Calculated properties

Within r²SCAN+rVV10, KAuIn2SeS3 (P3m1) (elements: Au and K) is found to have a lowest Au–K antisite pair formation energy of 0.78 eV.